Simulation summary

At the HSE06-D3//r2SCAN+rVV10 level, Ru(EtCp)2 adsorbed on fluorinated monoclinic ZrO2(-111), with 18.0 F per nm² (molecular adsorption, coverage 0.75 nm⁻²) (remark: not checked against measurements; the surface is metastable, as it has a lower form) shows an adsorption energy (negative if bound) of -0.87 eV.
At the HSE06+rVV10 on r2SCAN+rVV10 geometries level, single Sb atom on S-deficient freestanding monolayer 1T-HfS$_2$, one S atom removed from the top surface (remark: the same calculation in r2SCAN+rVV10 missed its lab check; may not be converged) shows a binding energy (at its deepest site, against the free atom, positive if bound) of 3.64 eV, an energy relative to the free atom (at the transition state for passing through) of 1.11 eV, an energy relative to an adatom on the pristine sheet (at its deepest site) of -3.05 eV and an energy relative to an adatom on the pristine sheet (at the transition state for passing through) of 1.70 eV.
At the transition-state theory on ωB97M-V//r2SCAN+rVV10 level, the reaction O-H* + Hf(NMe2)4 → O-Hf(NMe2)3* + HNMe2 (Hf(NMe2)4 = tetrakis(dimethylamido)hafnium) at a full inhibitor layer of butanethiol (bound by BuSH → C4H9S* + H*; 0.7 per nm²) on amorphous SiO$_2$ after drying, with exposed, strained Si and a free OH coverage of 1.4 per nm² (surface cell area 1.45 nm², p = 10 Pa) (remark: not checked against measurements; from a constrained structure, not a true saddle; one patch of a glass that a learned potential made; the slab has a lower form; with estimated vibrations) shows a Arrhenius activation energy of the reaction from the adsorbed state (250 °C) of 1.23 eV, a log10 of the rate constant of the reaction from the adsorbed state in s⁻¹ (250 °C) of 1.2, a log10 of the reverse rate constant in s⁻¹ (250 °C) of 0.2 and a log10 of the reaction probability per collision (250 °C) of -2.8.
According to r2SCAN, an O atom (neighbours Ga at 1.83 Å (which has 4 O), Zn at 1.95 Å (4 O), Zn at 2.11 Å (5 O); 2.41 Å from the defect) with the most spin in its sphere at interstitial H (charge 0; as H on metal; nearest metals Zn at 1.7 Å, Zn at 1.8 Å, Ga at 3.1 Å, Ga at 3.2 Å and Zn at 3.7 Å) in a-In–Ga–Zn–O with cation ratio In:Ga:Zn = 1:1:4 (remark: a learned potential made the glass; the structure isn't a minimum in HSE06; this form is never the stable one in HSE06) has a net s spin on the atom (in its PAW sphere) of 0.005 electrons and a net p spin on the atom (in its PAW sphere) of 0.180 electrons.
At the transition-state theory on HSE06-D3(BJ)//r2SCAN+rVV10 level, the reaction SiH2Cl* + H* → SiH2* + HCl(g) (elimination from an adsorbed fragment; the group's Cl leaves with the other site's H, and its Si atom bonds to that site) at an atom of a step's edge and a top atom bonded to it (C-SiH2Cl and Si-H) on otherwise H-passivated 4H-SiC(0001) surface with bilayer-high steps (periodic surface cell, 2.62 nm²) (remark: not checked against measurements) shows a log10 of the rate constant of crossing the barrier in s⁻¹ (from the start of the path, 1100 °C) of 3.9, a log10 of the rate constant of crossing the barrier in s⁻¹ (from the start of the path, 1350 °C) of 5.5 and a log10 of the rate constant of crossing the barrier in s⁻¹ (from the start of the path, 1600 °C) of 6.7.
At the ωB97X-D3(BJ) level, gaseous Zr(MeCp)2Me(OMe) (name: methoxo(methyl)bis(methylcyclopentadienyl)zirconium) shows a MeCp-Zr-MeCp angle of 130 degrees and a MeCp-Zr-O angle of 108 degrees.
According to transition-state theory on rev-vdW-DF2//r2SCAN+rVV10, (benzene)(1,3-cyclohexadiene)ruthenium adsorbed on a full inhibitor layer of acetylacetone (enol) (bound by Hacac → C5H7O2* + ½ H2; 2.5 per nm²), less one molecule per cell, on bare (0001) face of ruthenium (simulation cell cross-section 1.57 nm²) (remark: not checked against measurements; with estimated vibrations) has a Arrhenius activation energy of molecular desorption (250 °C) of 0.65 eV, a log10 of the rate constant of molecular desorption in s⁻¹ (150 °C) of 10.1, a log10 of the rate constant of molecular desorption in s⁻¹ (250 °C) of 11.6 and a log10 of the rate constant of molecular desorption in s⁻¹ (350 °C) of 12.6.
At the r2SCAN ΔSCF on r2SCAN+rVV10 geometries level, an N atom (in CH5InN; bonded to 2 H and In; accepting 2 H bonds from N) of the adsorbed product of the step N-InMe2* + NH3 → N-InMe(NH2)* + CH4 (earlier: InMe3 binds at N-H and loses Me as CH4) on Si$_3$N$_4$(0001) (β phase, NH$_2$: 6.0 nm⁻², NH: 6.0 nm⁻²) (areal coverage of 0.67 per square nanometer) (remark: its lab check passed, but had no case like this; the product may have lower forms) shows a core-level N 1s binding energy (from the vacuum level of the adsorbate-free surface, calibrated to one measured line) of 401.63 eV, a core-level N 1s binding-energy shift (relative to the substrate's own line) of 1.21 eV, an initial-state part of the N 1s shift (relative to the substrate's own line) of 0.55 eV and a final-state (screening) part of the N 1s shift (relative to the substrate's own line) of 0.66 eV.